formula; system; theory; remark; net Rh growth per cycle (100 °C) [atoms/nm²]
thermal ALD of Rh on Rh(211) using Rh(hfac)(CO)2 followed by H2O; doses: 10 Pa for 2 s then 100 Pa for 10 s, with 5 s purges, hfac: hexafluoroacetylacetonate; a mean-field microkinetic model on optB88-vdW//rev-vdW-DF2 (worse than guessing on published processes); "this model missed its lab check; every site acts as a step edge in the model; the precursor already loosens a ligand as it lands; the model has no sink for the precursor's carbon, so any that stays limits growth; no growth of Rh, with solid C favoured; that may be false, as this functional puts deposition too far uphill"; 0.00